Computed values

According to HSE06 hybrid DFT, Ni2Mo5 (C2/m) (remark: doubtful: it includes the strain energy of another functional's geometry) has an enthalpy of formation of 0.31 eV per atom.
At the DFT (PBEsol) level, chalcopyrite InAuTe2 shows an average volume per atom of 32.6 Å³/atom.
At the DFT (PBEsol) level, IrNi3Ag4 (R3m) shows a DOS near E_F (about ±0.2 eV) of 1.075 states/eV per atom, a spin polarization near E_F of -45.93 % and a maximum local spin moment of 0.594 μB.
According to PET-OMat-S (machine-learned potential), MoCuO4 (C2/c) has a bulk modulus of 67 GPa. In experiments on MoCuO4 (α, P-1), the bulk modulus is 67 GPa (powder, second-order Birch-Murnaghan fit, B0' fixed at 4, high-pressure XRD).
At the r2SCAN meta-GGA level, Al6Cu2CoAg (P3m1) shows a DOS near E_F (about ±0.2 eV) of 0.185 states/eV per atom.
At the DFT (PBEsol) level, Sn2SrRb2S4 (C2/m) (+2% biaxial strain in the (001) plane) shows an E_strained − E_unstrained of 3.569 meV per atom and an avg. in-plane stress (+ = tension) of 0.971 GPa.
At the HSE03 level, FeScC2 (Amm2) (remark: doubtful) shows an average volume per atom of 10.8 Å³/atom.
According to DFT (PBEsol), ZnAg2Ba2O2S2 (I4/mmm) has a lowest zone-center optical phonon frequency (negative if imaginary) of 48.96 cm⁻¹.
According to r2SCAN meta-GGA, PbCuY (P63/mmc) has a bulk modulus of 75 GPa.
According to DFT (PBEsol), SnGaPu (P6/mmm) has a R at 589 nm of 62.25 %, a n(589 nm) of 3.631, an imaginary refractive index (589 nm) of 4.126, a n(193 nm) of 0.880 and an imaginary refractive index (193 nm) of 2.420.
According to MACE-MPA-0 (machine-learned potential), GaIn6P7 (R3) has an elastic modulus C44 of 26.43 GPa, a Poisson's ratio (Hill) of 0.311, a hardness (Vickers, empirical estimate) of 4.551 GPa, an aggregate compressional wave velocity V_P of 4.956 km/s, a shear sound speed (polycrystalline) of 2.594 km/s and an elastic Debye temperature θ_D of 292.2 K.
According to DFT (PBEsol), Rh7Zn (Fm-3m) has a bulk modulus of 270 GPa.
According to DFT-LDA, B2O3-I (started as P3121) (remark: doubtful: it includes the strain energy of another functional's geometry) has an enthalpy of formation of -2.74 eV per atom. In experiments on it, the formation enthalpy is -1273.6 kJ/mol (B2O3-I (hexagonal)).
According to TASK, Bi2CdS4 (R-3m) (+1.5% uniaxial strain along [1-100], other dimensions held) has a calculated minimum direct band gap of 2.019 eV.
According to r2SCAN meta-GGA, HfZnCu2S4 (Pmn21) has a calculated E_g of 1.70 eV.
At the mTASK level, HfAgScS4 (Imma) (on the lattice of ScAgHfSe4) shows a calculated minimum direct band gap of 2.002 eV.
According to M06-SX, Ca5Mg4Al (P4/mmm) has a calculated E_g of 0.00 eV.
According to BEEF-vdW, Ti2CoSe4 (C2/m) has a DOS near E_F (about ±0.2 eV) of 0.587 states/eV per atom, a spin polarization near E_F of -39.94 % and a maximum local spin moment of 1.520 μB.
At the r2SCAN meta-GGA level, D03 Fe3Si (-4.5% uniaxial strain along [111]) shows a DOS near E_F (about ±0.2 eV) of 0.696 states/eV per atom, an average Fermi velocity of 4.006 10⁵ m/s, a spin polarization near E_F of -37.21 % and a maximum local spin moment of 2.642 μB. When unstrained Fe3Si (DO3, Fm-3m) is measured, the ordered moment is 2.23 μB (for Fe, D site, 8 nearest Fe neighbours, neutron diffraction).
According to TASK, SnHf4C3 (P63/mmc) has a R at 589 nm of 50.97 %, a n(589 nm) of 3.041, an imaginary refractive index (589 nm) of 2.912, a n(193 nm) of 1.865 and an imaginary refractive index (193 nm) of 1.953.
At the LMBJ level, AlGaSe3 (Cmc21) shows a calculated minimum direct band gap of 2.650 eV.
At the HSE12s level, WV2Ti (Immm) (-3% biaxial strain in the (100) plane) shows a calculated E_g of 0.00 eV.
At the r2SCAN+D3(BJ) level, NbCl5 (P63/mmc) (remark: doubtful) shows an electron effective mass m* of 3.72 m_0.
At the DD-r2SCANH level, AgLuS2 (I41md) shows a calculated E_g of 2.20 eV.